Compound, System, Method, Remark, Work function Φ [eV]
Bi2InSbTe3Se3, "neutral In-on-Te antisite (next to 2 Bi, 2 In and 2 Sb) in a sheet, 20-atom cell", PBE, doubtful, 4.83